Calculated properties

Crystal	System	Theory	Remark	Segregation energy at the most stable site, relative to the most stable site in bulk Ir (negative = bound) [eV]
B at the Σ9 (114)[1-10] symmetric tilt grain boundary in fcc Ir	0.8 solute atoms per nm²	RPBE	the same calculation in r2SCAN missed its lab check; a lower structure may exist	-1.56